Computed values

When RhCu8 [I4/mmm, No. 139] is calculated with r²SCAN, the share of the positive part of the expansion at 300 K that modes with a negative Grüneisen parameter cancel, by r2SCAN is 0.00 %.